Calculated properties

Within r²SCAN, CuAgHgSiSe2Te2 (#39) is found to have a density of 6.277 g cm⁻³, a mean NN distance of 2.485 Å, a lattice constant a of 8.774 Å, a unit-cell parameter b of 8.653 Å, a lattice constant c of 11.34 Å and an average distance d_avg from Cu to the 4 nearest atoms of 2.510 Å.
BaSr2SnO (#123) was studied in r²SCAN, where its ΔHf equals -1.66 eV atom⁻¹.
A (100)-oriented surface of AuAl8 (#139) (8.5 Å thick) was studied in LDA, where its WF equals 4.08 eV.
Within PBEsol, a neutral Pd-on-Ga antisite in SrMgPd2Ga (I-4m2) (25-atom cell) is found to have an electronic DOS in a window of about ±0.4 eV centered on the Fermi energy of 0.427 states/eV per atom.
An isolated sheet of ordered GaSe0.5S0.5 (#160) (3-layer) was studied in r²SCAN (remark: doubtful), where its ionization potential (IP) equals 5.45 eV.
A (11-20)-oriented surface of Pt3NiAl5 (#156) (4.1 Å thick) was studied in r²SCAN (remark: doubtful), where its electronic DOS in a window of about ±0.2 eV centered on the Fermi energy equals 0.550 states/eV per atom.
Within vdW-DF-C09, ZnSnPSb (#9) (remark: doubtful: it includes the strain energy of another functional's geometry) is found to have a ΔHf of -0.01 eV atom⁻¹.
Neutral H_i in Sc2Pd8Te (#123) (supercell of 33 atoms) was studied in PBEsol, where its electronic DOS in a window of about ±0.4 eV centered on the Fermi energy equals 0.271 states/eV per atom.
Within PET-MAD-S 1.6 (machine-learned potential), Rb2NbBr2I4 (#12) is found to have a frequency of the lowest Γ-point optical mode (negative values denote imaginary frequencies) of 13.22 cm-1.
Zn_Cu in Ca3Cu4Ga4 (#217) (1-in-16 replacement) was studied in HSE06, where its electronic DOS in a window of about ±0.4 eV centered on the Fermi energy equals 0.355 states/eV per atom.
ScZrSe3 (#188) was studied in SCAN (remark: doubtful: it includes the strain energy of another functional's geometry), where its ΔHf equals -1.69 eV atom⁻¹.
Within r2SCAN+SOC, RhPtGe2 (Pmn21) (remark: doubtful: it includes the strain energy of another functional's geometry) is found to have a ΔHf of -0.55 eV atom⁻¹.
Within r²SCAN, TiNi2Al5 (P2/m) is found to have a lattice constant a of 4.597 Å, a unit-cell parameter b of 5.555 Å and a lattice constant c of 4.628 Å.
Within r²SCAN, Li substituting for Pd in Y2Pd2In (P4/mbm) (1 in 12) is found to have a substitution energy of 1.66 eV.
Be3Zn3SiGe5As12 (#5) was studied in r²SCAN, where its mean atomic volume equals 21.0 Å3/atom.
The (100) surface of MnAg3Se4 (I-42m) (14.6 Å film) was studied in r2SCAN+rVV10, where its WF equals 5.77 eV.
Within MEAM (force field), Mn4FeNi5 (#12) is found to have a mean atomic volume of 11.8 Å3/atom.
A (10-10)-oriented surface of Fe3Pt (#194) (11.2 Å thick) was studied in PET-OMat-S (machine-learned potential), where its surface energy γ equals 1.94 J/m2.
Within PET-OMat-S (machine-learned potential), Ta_Ge (site 2 of 3) in IrGe4 (#152) (1-in-24 replacement) is found to have a substitution energy of 0.69 eV.
Within PBEsol, a (11-20)-oriented surface of Au2AgInSb (#156) (6.4 Å thick) is found to have a surface energy γ of 0.65 J/m2.
Within PET-OMat-S (machine-learned potential), Ti2AlC MAX phase (#194) is found to have a mean atomic volume of 14.0 Å3/atom.
A (001)-oriented surface of CaC2-type YC2 (6.1 Å thick) was studied in r²SCAN, where its electronic DOS in a window of about ±0.2 eV centered on the Fermi energy equals 0.281 states/eV per atom.
A (10-11)-oriented surface of ZrCr6Ge6 (#191) (11.5 Å thick) was studied in r²SCAN, where its mean NN distance equals 2.473 Å, its film thickness measured between the outermost atomic centers equals 10.50 Å and its min. internuclear distance equals 2.280 Å.
Within PBEsol, neutral La_Ti (site 2 of 3) in LiLa4Ti3O12 (#2) (supercell of 40 atoms) (remark: doubtful) is found to have a M_tot per cell of 0.000 μ_B.